DFT results

compound  symmetry  case  functional  remark  result
Al3Zr  I4/mmm  Co on Al's site, the 4e Al site, D023 structure  r2SCAN meta-GGA  not checked against measurements  defect formation energy relative to the lowest-energy Co site at the Al-rich limit where a native defect becomes spontaneous 1.20 eV; defect formation energy relative to the lowest-energy Co site at the Zr-rich limit where a native defect becomes spontaneous 0.37 eV; defect formation energy relative to the lowest-energy Co site, with chemical potentials halfway between their extremes 0.37 eV
clean (0001) surface of cobalt  -  butylphosphonic acid adsorbed, 1.47 nm² supercell  transition-state theory on rev-vdW-DF2//r2SCAN+rVV10  this method missed its lab check on desorption  activation energy of non-dissociative desorption at 250 °C (Arrhenius) 1.21 eV; lg(k<sub>des</sub>/s⁻¹), molecular desorption, T = 150 °C 4.8; lg(k<sub>des</sub>/s⁻¹), molecular desorption, T = 250 °C 7.6; lg(k<sub>des</sub>/s⁻¹), molecular desorption, T = 350 °C 9.4; lg(k<sub>des</sub>/s⁻¹), molecular desorption, T = 450 °C 10.7
gas-phase dissociative electron attachment e⁻ + HfCpCl → HfCl⁻ + Cp  -  -  B2GP-PLYP-D3(BJ)//ωB97X-D3(BJ)  not checked against measurements; a ground state's spin is unsure  thermochemical onset at 0 K 4.40 eV
CH3 adsorbed on Al-terminated RuAl(100) precovered with 7.4 CH3 per nm²  -  surface cell area 1.07 nm²  RPBE//rev-vdW-DF2  the same calculation in rev-vdW-DF2 missed its lab check on clean surfaces; the layer rearranges into a higher form than its reference, and a lower one may exist  adsorption energy, with more negative values meaning stronger binding -0.68 eV; ΔΔE_ads vs. clean surface (positive = weaker binding) 1.36 eV
anatase TiO2 with 4 Al for Ti and 4 Ta for Ti in 8 formula units  -  lowest arrangement found, stress-free  DFT (PBEsol)  the same calculation in r2SCAN+rVV10 missed its lab check; these methods wrongly put other TiO2 phases below rutile  energy relative to rutile 0.4 meV per formula unit
Al/Ir-terminated IrAl(110) with one outermost Al atom replaced by Ni  -  -  BEEF-vdW on rescaled rev-vdW-DF2 geometries  the same calculation in rev-vdW-DF2 missed its lab check on pure metals  Ni-for-Al replacement energy (reference states: ferromagnetic solid for Ni, elemental solid for Al) 2.29 eV; segregation energy relative to the equivalent site 4.4 Å below the surface (negative if this site is favored) 0.03 eV
Sb in place of one Al atom in the top plane of the Al/Rh-terminated RhAl(110) surface  -  -  RPBE on rescaled rev-vdW-DF2 geometries  the same calculation in rev-vdW-DF2 missed its lab check on pure metals  formation energy of substitutional Sb at the Al site relative to SbH<sub>3</sub>(g) − 3/2 H<sub>2</sub>(g) and Al(s) -1.05 eV; segregation energy relative to the equivalent site 4.3 Å below the surface (negative if this site is favored) -2.80 eV
gas-phase dissociative electron attachment e⁻ + MoF5(SMe) → MoF4(SMe) + F⁻  -  -  r2SCAN-D4//ωB97X-D3(BJ)  not checked against measurements  thermochemical onset at 0 K 0.22 eV
wz-AlN:Ca,Ti with 8.33% Ca and 8.33% Ti as percentages of all cation sites  -  (0001) growth plane, +2% biaxial strain, disorder represented by a single quasi-random Al<sub>40</sub>Ca<sub>4</sub>Ti<sub>4</sub>N<sub>48</sub> supercell  r2SCAN meta-GGA  the same calculation in r2SCAN+rVV10 missed its lab check  piezoelectric coupling coefficient k<sub>t</sub>^2 14.5 %
aqueous cleavage of the Si-H bond of Si-H at a corner of a ten-atom cage cut from silicon and capped with H, as on a (111) face (a cluster model of silicon) by HF2⁻  -  explicit solvation by 3 further H2O, 1 mol dm⁻³ etchant, by an associative mechanism  r2SCAN-D4/SMD//B3LYP-D4  this method missed its lab check  Gibbs free energy of the reactant complex relative to the separated reactants at 25 °C 28.9 kJ/mol; relative Gibbs free energy of TS1 (Si-F bond forming and 2 H transfers, 25 °C, separated reactants set to zero) 68.7 kJ/mol; Gibbs free energy change for forming the intermediate adduct from the separated reactants at 25 °C 60.8 kJ/mol; G(TS2) − G(separated reactants) for the Si–H bond-breaking and H-transfer step at 25 °C 107.8 kJ/mol; free energy of the product complex with respect to the isolated reactants at 25 °C -1.4 kJ/mol
SiCl<sub>2</sub>N(C(CH<sub>3</sub>)(NCH(CH<sub>3</sub>)<sub>2</sub>))(CH(CH<sub>3</sub>)<sub>2</sub>) on the Ni/Si-terminated NiSi(111) surface  -  -  RPBE//rev-vdW-DF2  the same calculation in rev-vdW-DF2 missed its lab check  ΔE<sub>f</sub> (references: CH<sub>4</sub>(g), NH<sub>3</sub>(g), SiH<sub>4</sub>(g), HCl(g), H<sub>2</sub>(g)) 6.87 eV
gaseous RuI3⁻  -  quintet, anion of: ruthenium triiodide  ωB97X-D3(BJ)  -  center-to-ligand Ru-I separation 2.617 angstrom; iodine–ruthenium–iodine angle 120 deg
amorphous InGaZnO4 of low density (5.24 g/cm³)  -  Zn atom (neighbours O at 1.99, 2.02, 2.06, 2.07 and 2.19 Å; nearest metal Ga at 2.63 Å), defect-free, quenched sample 5  r2SCAN meta-GGA  not checked against measurements; a learned potential made the glass  initial-state Zn 1s core-level binding energy shift relative to the Zn average in the defect-free film -0.04 eV
CH3C(C)CH adsorbed on Si-terminated Mo3Si(110)  -  -  RPBE//rev-vdW-DF2  the same calculation in rev-vdW-DF2 missed its lab check  E<sub>form</sub> using CH<sub>4</sub> gas and H<sub>2</sub> gas as references 4.84 eV
Al-doped antipolar orthorhombic Pbca Hf<sub>0.5</sub>Zr<sub>0.5</sub>O<sub>2</sub> with 6.25% Al on the cation sites and 1.56% charge-compensating O vacancies on the O sites  -  in-plane cell vectors of the polar phase's (001) plane scaled by -2% biaxial strain, own orientation of lowest energy, one special quasi-random Hf<sub>15</sub>Zr<sub>15</sub>Al<sub>2</sub>O<sub>63</sub> cell  HSE06 on r2SCAN+rVV10 geometries  not checked against measurements  HOMO offset relative to the polar Pca2_1 film, with levels aligned at the anions -0.07 eV; ΔE<sub>C</sub> relative to the polar Pca21 film (aligned at the anions) -0.02 eV
gaseous GaCl(NH2)2  -  name: diamidochlorogallium  binary-encounter-Bethe (BEB) theory on Hartree-Fock orbitals with an ωB97M-V threshold  not checked against measurements  maximum total EI cross section 10.8 Å²; energy of the electron-impact ionisation cross-section maximum 78 eV
Y in place of Zr at the 180° domain wall on (100) in polar orthorhombic (Pca21) ZrO2  -  with the tetragonal pattern kept and the polar layers in register, charge -1, defect at (0, 0, 0) of the non-polar parent's cell, one defect per 51 Å² of wall, wall moving with oxygen staying in its cation tetrahedron  r2SCAN on r2SCAN+rVV10 geometries  not checked against measurements; depends on the cell's width  domain-wall propagation barrier in the absence of the defect, at equal wall area 0.182 eV
Si  -  O interstitial next to Al at a substitutional site, charge 0, spin 1/2, about Cs symmetry, nucleus: Si with 4 Si at 2.35 to 2.36 Å, 5.74 Å from the atom with the most spin  HSE06 hybrid DFT  this charge is never the stable one; probably depends on the cell's size; sensitive to the k-mesh; the isotropic part lacks core polarization  ²⁹Si A-tensor principal component of least magnitude -6.57 MHz; ²⁹Si hyperfine parameter A<sub>2</sub> (principal values ordered by magnitude) -7.26 MHz; largest-magnitude principal value of the ²⁹Si hyperfine tensor -14.3 MHz
Si–N bond rupture upon H<sub>2</sub>SO<sub>4</sub> attack on the silicon nitride model compound Si(OH)<sub>3</sub>-N(SiH<sub>3</sub>)<sub>2</sub> in aqueous media  -  microsolvated by 3 additional H2O, c(preassociated etchant) = 1 mol/L, associative path  ωB97M-V/C-PCM//B3LYP-D4  this method missed its lab check; the change with temperature is unreliable; ωB97M-V's Si-N barriers are far below those from measured etch rates  log10 k (Eyring, per bond, k in s⁻¹, 80 °C, 1 M preassociated etchant) 6.9; log10 k (Eyring, per bond, k in s⁻¹, 160 °C, 1 M preassociated etchant) 6.1
the reaction NiO(dmap)* → Ni(dmap)* + O* on Ni(111)  -  dmap: 1-dimethylamino-2-propoxide  rev-vdW-DF2  this method missed its lab check  activation energy from the adsorbed reactant 0.32 eV
HfZrO4  Pc  interstitial H next to interstitial H, polar orthorhombic phase, Hf and Zr in alternate (001) planes, charge 0, atom: Zr with 7 O at 2.07 to 2.37 Å and 2 H at 2.08 to 2.30 Å, 2.1 Å from the defect  r2SCAN ΔSCF  such values missed their lab check, which had only other elements  Zr 3d XPS chemical shift relative to the defect-free host 0.08 eV; initial-state contribution to the Zr 3d core-level shift relative to the perfect crystal 0.17 eV; final-state contribution to the Zr 3d core-level shift relative to the perfect crystal -0.09 eV
Ta on Mo's site beside a vacancy of Se in free-standing monolayer 2H-MoSe2  -  -  r2SCAN+rVV10  such values missed their lab check  (-/0) CTL above the VBM 0.46 eV; (-/0) CTL below the CBM 1.11 eV; CTL (0/-1) w.r.t. vacuum -5.12 eV; (2-/-) CTL above the VBM 2.21 eV; (2-/-) CTL below the CBM -0.64 eV; CTL (-1/-2) w.r.t. vacuum -3.37 eV
C–Cs pair (neutral atoms, isolated)  -  lowest state identified, spin-unrestricted SCF  scalar-relativistic Hartree-Fock  unlike r2SCAN's  number of spin-up minus spin-down electrons with the atoms 1.8 Å apart 3
amorphous Al<sub>2</sub>O<sub>3</sub> with 7.2×10¹⁴ F atoms/cm²  -  reaction Al* + 3 F* + 3 HI(g) → Al vacancy + AlI3(g) + 3 HF(g) at a top Al atom (originally bonded to 2 O and 2 F), 1.11 nm² surface cell  HSE06-D3(BJ)//r2SCAN+rVV10  r2SCAN+rVV10 missed its lab check on which materials etch; one patch of a glass that a learned potential made; the surface is metastable, as it has a lower form  overall reaction energy per atom removed 3.77 eV